Computed values

| Crystal | Symmetry | System | Functional | Result |
|---|---|---|---|---|
| AgScP2S6 | P-31c, no. 163 | Ca_{Sc}, 1/4 substitution | r²SCAN+D3(BJ) | lattice constant a 6.177 Å; lattice constant c 12.88 Å; mean distance from the doped site to its 6 nearest neighbours 2.802 Å; change in volume per atom 1.208 % |
| ordered In0.5Al0.5Se | Cm, no. 8 | Zn_{Al} (site 3 of 3), 11.1% Zn doping | PBE+D3(BJ) | lattice constant a 11.43 Å; lattice constant b 3.934 Å; lattice constant c 13.44 Å; mean distance from the doped site to its 4 nearest neighbours 2.608 Å; change in volume per atom -0.903 % |